Simulation summary

Task: estimate the r2SCAN result for the (110) MgSc2Ir surface (P4/mmm, #123) (4.4 Å film).
Answer: mean distance to the nearest neighbour 2.709 Å, distance between the film's outermost nuclei 2.354 Å and shortest distance between two atoms 2.633 Å

Q: What does r2SCAN+SOC give for the (11-20) surface of LaYBi2 (R-3m) (9.1 Å film)?
A: The work function is 3.55 eV.

Task: estimate the r2SCAN result for a neutral Cr-on-Nb antisite (next to 5 N) in Nb4Cr4CN3 (Amm2, #38) (24-atom cell) (remark: doubtful).
Answer: spin polarisation near the Fermi level 1.42 %, net spin moment of the cell 2.478 μB and largest spin moment on one atom 2.400 μB

Q: What does r2SCAN give for a neutral Se interstitial in KScSe2 (R-3m) (28-atom cell, from the pure elements)?
A: The formation energy is 1.95 eV.

Q: What does r2SCAN give for Sb substituting for Sn in MgCo2Sn (P4/mmm) (1 in 8)?
A: The substitution energy is -0.01 eV.

Q: What does PET-OMat-S (machine-learned potential) give for the (10-10) BaTlSb surface (P6_3mc, #186) (8.4 Å film)?
A: The surface energy is 0.53 J/m².

Q: What does r2SCAN give for LaRhPtAl2 (P4/nmm, #129)?
A: The density of states within about 0.4 eV of the Fermi level is 0.528 states/eV per atom.

Experimentally, SnO2 (P42/mnm) has a density of 6.95 g/cm³ (298 K).
Task: estimate the r2SCAN result for cubic stannic oxide (Pa-3, #205).
Answer: lattice constant a 5.109 Å, density 7.506 g/cm³, mean distance to the nearest neighbour 2.087 Å and mean distance from O to its 3 nearest neighbours 2.087 Å

Task: estimate the MACE-MPA-0 (machine-learned potential) result for a neutral Pt vacancy (site 2 of 2) in Fe2Pt3 (Fdd2) (30-atom cell, Pt-rich).
Answer: formation energy 1.54 eV

Q: What does PBEsol give for TiHfPd6 (P4/mmm, #123)?
A: The volume is 14.9 Å³ per atom.

Q: What does SG4 give for a substitutional Ga impurity at the Zn site in Ti3WZn2 (P4/mmm, #123) (1 in 8)?
A: The density of states within about 0.4 eV of the Fermi level is 0.850 states/eV per atom.

Task: estimate the PBEsol result for LiScAuAl (F-43m, #216).
Answer: hole mass (harmonic mean over directions) 0.426 m_e, shear modulus (Hill average) 62.74 GPa, Young's modulus (Hill average) 155.6 GPa, elastic constant C11 148.3 GPa and elastic constant C12 75.46 GPa

Task: estimate the LDA result for the (100) Ga3NPSb surface (Imm2, #44) (7.3 Å film).
Answer: surface energy 0.59 J/m²

Q: What does r2SCAN give for the (101) BaMn2Ge2 surface (I4/mmm, #139) (3.8 Å film) (remark: doubtful)?
A: The work function is 4.26 eV.

Task: estimate the r2SCAN+D3(BJ) result for an atomically thin sheet of GeSbSe (C2/m, #12) (1 layer).
Answer: computed smallest direct gap 1.014 eV

Task: estimate the PBEsol result for KLiCu2Cl4 (I222, #23).
Answer: hole mass (harmonic mean over directions) 1.105 m_e, shear modulus (Hill average) 6.83 GPa, Young's modulus (Hill average) 17.68 GPa, Poisson's ratio (Hill average) 0.295 and longitudinal speed of sound in a polycrystal 2.873 km/s

Task: estimate the PBEsol result for the (010) Y2IrSi2 surface (C2/m, #12) (4.2 Å film).
Answer: density of states within about 0.2 eV of the Fermi level 0.782 states/eV per atom

Q: What does SOGGA11 give for a neutral Ca interstitial in CaZn (Cmcm, #63) (24-atom cell)?
A: The density of states within about 0.4 eV of the Fermi level is 0.721 states/eV per atom.

Q: What does HSE06 give for the neutral H interstitial in SrCa3Zn8 (P3m1, #156) (36-atom cell)?
A: The density of states within about 0.4 eV of the Fermi level is 0.359 states/eV per atom.

Q: What does vdW-DF2 give for RhPd8 (I4/mmm, #139)?
A: The density of states within about 0.2 eV of the Fermi level is 2.159 states/eV per atom.

Task: estimate the PBEsol result for the (110) Heusler ErAu2In surface (4.9 Å film).
Answer: magnetic moment 0.61 μB per atom

Task: estimate the r2SCAN result for a substitutional Pb impurity at the Sn site (site 1 of 2) in MgHgSn2As4 (I-4, #82) (1 in 8).
Answer: computed gap between filled and empty levels 0.000 eV

Task: estimate the SevenNet-0 (machine-learned potential) result for Ba3In2O4S2 (I4/mmm, #139).
Answer: elastic constant C44 16.13 GPa, Poisson's ratio (Hill average) 0.323, longitudinal speed of sound in a polycrystal 4.373 km/s, transverse speed of sound in a polycrystal 2.237 km/s and elastic Debye temperature 271.6 K

Q: What does HSE03 give for the (001) RuRh5Al6 surface (Immm, #71) (6.3 Å film) (remark: doubtful: it includes the strain energy of another functional's geometry)?
A: The surface energy is 2.25 J/m².

Q: What does LDA give for a neutral F monovacancy in AsOF (Pna2_1, #33) (24-atom cell, from the pure elements) (remark: doubtful: it includes the strain energy of another functional's geometry)?
A: The formation energy is 4.50 eV.

Q: What does LDA give for a neutral O interstitial in Sc2C3N6 (C2/m) (33-atom cell, from the pure elements) (remark: doubtful: it includes the strain energy of another functional's geometry)?
A: The formation energy is -0.16 eV.

Task: estimate the r2SCAN result for a neutral Y monovacancy in Y3RuGa3Ge2 (P31m, #157) (27-atom cell).
Answer: density of states within about 0.4 eV of the Fermi level 0.388 states/eV per atom

Q: What does LDA give for LuMn2C2 (Fddd, #70)?
A: The density of states within about 0.4 eV of the Fermi level is 0.740 states/eV per atom.

Q: What does r2SCAN+D3(BJ)+SOC give for a neutral Se vacancy (site 6 of 6) in MgCdSe2 (P3m1) (48-atom cell, from the pure elements) (remark: doubtful: it includes the strain energy of another functional's geometry)?
A: The formation energy is 4.78 eV.

Q: What does PET-OMat-S (machine-learned potential) give for Hg3Zn5FeSe9 (P31m, #157) (middle pair)?
A: The interaction energy of the pair (negative for attraction) is 0.094 eV.

Task: estimate the PBEsol result for a substitutional Si impurity at the Ga site (site 1 of 3) in Sr2Cu3Ga4Ge (P-4m2, #115) (25% Si).
Answer: density of states within about 0.4 eV of the Fermi level 0.329 states/eV per atom

Task: estimate the rev-vdW-DF2 result for a substitutional Cu impurity at the Ag site in Y2Pd5Ag (I4/mmm, #139) (1 in 4) (remark: doubtful).
Answer: density of states within about 0.4 eV of the Fermi level 0.185 states/eV per atom